DFT results

Crystal	Space group	Theory	Result
monoclinic AuSc₄TeSe₂	P2/m, monoclinic	r2SCAN	permittivity at 633 nm (ε1) -0.55; permittivity at 633 nm (ε2) 11
NaAcTc2O8	I-4	r2SCAN	electron density of states mass 2.0 m_e; effective density of conduction states at 300 K 6.9e+19 per cm³; distance to the next conduction band of its spin 0.35 eV; distance to the conduction bottom of the other spin 0.07 eV; hole mass 13 m_e; hole density of states mass 12 m_e
monoclinic Sr₂FeAs₂O₆	C2/m, monoclinic	r2SCAN+U	field gradient Vzz (As) -22.7 ×10²¹ V/m²; field gradient's asymmetry (As) 0.13; quadrupole coupling size (As) 171 MHz; highest NQR line (As) 85.7 MHz
trigonal CsCrGe₂Cl₈	P3̄, trigonal	r2SCAN+U+rVV10	nearest neighbours (Ge–Cl) 2.27 Å; nearest neighbours (Cr–Cl) 2.35 Å; nearest neighbours (Cs–Cl) 3.51 Å